Computed values

Task: estimate the RPBE//r2SCAN+rVV10 result for the reaction O(surface) + H2S(g) → S(surface) + H2O(g) on initially bare tetragonal SrTiO3(001), TiO2-ended, after replacing 7.4 O per nm² by S (1.21 nm² cell) (remark: not checked against measurements; a rebuilt layer, which a real surface needn't reach).
Answer: average reaction energy from zero to this coverage 0.06 eV and coverage-averaged reaction energy, 5.0 nm⁻² → this coverage 0.56 eV

Q: What does rev-vdW-DF2//r2SCAN+rVV10 give for the reaction H2S(g) → S(surface) + H2(g) on clean p(2×2)-reconstructed Si(100) surface with asymmetric (buckled) dimers after uptake of 6.8 S atoms/nm² (1.18 nm² surface cell) (remark: r2SCAN+rVV10 missed its lab check on metals; a rebuilt layer, which a real surface needn't reach)?
A: The average reaction energy from zero to this coverage is -1.60 eV.

Q: What does r2SCAN+rVV10 give for the reaction OH(surface) + HCl(g) → Cl(surface) + H2O(g) on Ge(100)-(2×1), with one OH and one H on each dimer, and every OH on the same side of the row, after replacing 3.1 OH per nm² by Cl (1.28 nm² cell) (remark: this method missed its lab check on metals)?
A: The average reaction energy from zero to this coverage is -0.61 eV and the coverage-averaged reaction energy, 2.3 nm⁻² → this coverage is -0.61 eV.

Task: estimate the HSE06//r2SCAN+rVV10 result for the reaction N(surface) + 3/2 F2(g) → 3 F(surface) + 1/2 N2(g) on F-modified GaN(0001) surface (3 F per 4 top Ga) after exchanging 1.0 N per nm² for 3 F each (1.05 nm² surface cell) (remark: not checked against measurements; a rebuilt layer, which a real surface needn't reach; the polar slab has an unscreened field).
Answer: average reaction energy from zero to this coverage -9.99 eV

Q: What does r2SCAN+rVV10 give for the reaction S(g) → S(surface) on Ir(100) + 0.9 S/nm² (adsorbed on the bare surface) (1.18 nm² surface cell) (remark: this method missed its lab check)?
A: The average reaction energy from zero to this coverage is -6.25 eV.

Task: estimate the r2SCAN+rVV10 result for the reaction HCl(g) → HCl(surface, split or whole) on initially bare diamond(100), with symmetric dimers (2×1), after adsorbing 1.0 HCl per nm² (1.01 nm² surface cell) (remark: this method missed its lab check on metals; r2SCAN+rVV10's magnetism here may be an artefact).
Answer: average reaction energy from zero to this coverage -3.42 eV

Q: What does rev-vdW-DF2//r2SCAN+rVV10 give for the reaction O(surface) + Cl2(g) → 2 Cl(surface) + 1/2 O2(g) on initially bare amorphous Al2O3, after replacing 5.4 O per nm² by 2 Cl each (1.11 nm² cell) (remark: not checked against measurements; a rebuilt layer, which a real surface needn't reach; one patch of a glass that a learned potential made)?
A: The average reaction energy from zero to this coverage is -0.11 eV.

Q: What does HSE06//r2SCAN+rVV10 give for the reaction H(surface) + HI(g) → I(surface) + H2(g) on H-passivated 4H-SiC(000-1), one H per surface C, after H→I exchange of 12.2 atoms per nm² (0.98 nm² surface cell) (remark: r2SCAN+rVV10 missed its lab check on metals; a rebuilt layer, which a real surface needn't reach; on the hexagonally stacked one of this polytype's two terraces)?
A: The average reaction energy from zero to this coverage is 2.06 eV and the coverage-averaged reaction energy, 9.2 nm⁻² → this coverage is 2.09 eV.